| Crystal | Space group | Case | Method | PBEsol energy relative to the mixture of competing phases [meV per atom] |
|---|---|---|---|---|
| CoLaSb2 | P4/nmm | compare: mixture | PBEsol against the same mixture relaxed again | 12 |
| Cd2Ge2P3Sb | C2 | compare: mixture | PBEsol against the same mixture relaxed again | 44 |
| AlC2Zr3 MAX phase | P63/mmc | compare: mixture | PBEsol against the same mixture relaxed again | 3 |
| B3NTi3 | Cmcm | compare: mixture | PBEsol against the same mixture relaxed again | 25 |
| GeNZr3 | Cmcm | compare: mixture | PBEsol against the same mixture relaxed again | -46 |
| Al7Ta4Ti2 | R-3m | compare: mixture | PBEsol against the same mixture relaxed again | 55 |
| BBaF5 | Pmn21 | compare: mixture | PBEsol against the same mixture relaxed again | 0.0 |
| MnAl6 | Cmcm | compare: mixture | PBEsol against the same mixture relaxed again | -25 |
| C2GaV4 | Cmcm | compare: mixture | PBEsol against the same mixture relaxed again | 61 |
| molybdenum borocarbide | Cmcm | compare: mixture | PBEsol against the same mixture relaxed again | 52 |
| monoclinic Nb6C5 | C2/m | compare: mixture | PBEsol against the same mixture relaxed again | -67 |
| Ti11B24As | R-3m | compare: mixture | PBEsol against the same mixture relaxed again | 122 |
| WMnPt6 | P4/mmm | compare: mixture | PBEsol against the same mixture relaxed again | 51 |
| Ni2Si3Zr2 | Cmcm | compare: mixture | PBEsol against the same mixture relaxed again | 42 |
| GeO8Zr3 | I-42m | compare: mixture | PBEsol against the same mixture relaxed again | 2 |
| ordered Hf0.5Zr2.5C2 | C2/m | compare: mixture | PBEsol against the same mixture relaxed again | 60 |
| Al2C3V5 | R-3m | compare: mixture | PBEsol against the same mixture relaxed again | 2 |
| ordered Hf0.875Ti0.125O2 | Fm-3m | compare: mixture | PBEsol against the same mixture relaxed again | 108 |
| CN3Y8 | R-3m | compare: mixture | PBEsol against the same mixture relaxed again | 18 |